Formula & Symmetry & Case & Functional & Plasma frequency of the Drude term [eV] \\
\hline
HfRe$_{2}$ & Fd$\bar{3}$m & - & r2SCAN, from the optical spectrum & 5.83 \\
Cs2AgCl4 & I4/mmm & - & r2SCAN+rVV10, from the optical spectrum & 1.78 \\
CsTh$_{2}$Te$_{6}$ & Immm & - & r2SCAN, from the optical spectrum & 3.65 \\
MgIn2Te3 & I4/mmm & - & r2SCAN+rVV10, from the optical spectrum & 5.13 \\
ThTe$_{4}$ & P4/nmm & - & r2SCAN, from the optical spectrum & 5.71 \\
CuAg$_{3}$Al$_{9}$ & I4mm & wavelength: 633, thickness: 10 & r2SCAN+rVV10, from the optical spectrum & 7.33 \\
AgIrO$_{3}$ & Cmcm & - & r2SCAN, from the optical spectrum & 1.36 \\
BaMgIn$_{3}$ & I$\bar{4}$m2 & - & r2SCAN, from the optical spectrum & 3.91 \\
MgPt$_{4}$In$_{4}$ & R$\bar{3}$m & wavelength: 633, thickness: 10 & PBE, from the optical spectrum & 5.48 \\
In$_{2}$NbMoS$_{4}$ & Pmm2 & - & r2SCAN, from the optical spectrum & 4.61 \\
LiMgPtAl & F$\bar{4}$3m & - & r2SCAN, from the optical spectrum & 7.64 \\
TlHf2Se6 & Immm & - & r2SCAN+rVV10, from the optical spectrum & 4.43 \\
CaMgGaN & Pmmn & - & r2SCAN+rVV10, from the optical spectrum & 4.81 \\
BaAs & Fm$\bar{3}$m & - & r2SCAN+rVV10, from the optical spectrum & 3.16 \\
CaPdSn2 & Cmcm & - & r2SCAN, from the optical spectrum & 4.77 \\
TaIr & Pmma & - & r2SCAN, from the optical spectrum & 5.42 \\
CaZn & Pm$\bar{3}$m & - & r2SCAN, from the optical spectrum & 6.32 \\
Li$_{2}$In$_{3}$ & I4$_{1}$/amd & - & r2SCAN, from the optical spectrum & 5.04 \\
AuCa$_2$N & Cmcm, No. 63 & - & r2SCAN+rVV10, from the optical spectrum & 1.89 \\
L12 YPd3 & Pm-3m & - & r2SCAN, from the optical spectrum & 4.73 \\
MgAl$_{2}$ & I4$_{1}$/amd & - & r2SCAN, from the optical spectrum & 8.90 \\
Zr$_{6}$RuSb$_{2}$ & P$\bar{6}$2m & wavelength: 633, thickness: 10 & r2SCAN, from the optical spectrum & 3.01 \\
Au$_{9}$Cd$_{2}$ & P$\bar{1}$ & - & r2SCAN, from the optical spectrum & 8.09 \\
BaZnSb$_{8}$ & P4/nmm & wavelength: 633, thickness: 10 & PBEsol, from the optical spectrum & 6.31 \\
CaCu$_{3}$Zn$_{2}$ & Cccm & - & r2SCAN, from the optical spectrum & 6.65 \\
MgAuGe & F$\bar{4}$3m & - & r2SCAN, from the optical spectrum & 6.53 \\
IrInSn & F$\bar{4}$3m & - & r2SCAN, from the optical spectrum & 7.02 \\
SrPtIn & Pnma & - & r2SCAN, from the optical spectrum & 3.93 \\
Lu$_{2}$NiSn$_{6}$ & Cmmm & - & r2SCAN+rVV10, from the optical spectrum & 4.76 \\
BaAu3Ga & P4/nmm & - & r2SCAN, from the optical spectrum & 3.74 \\
ZrNiP & Pnma & - & r2SCAN, from the optical spectrum & 2.65 \\
RaIrSb & P213 & wavelength: 633, thickness: 10 & r2SCAN, from the optical spectrum & 2.32 \\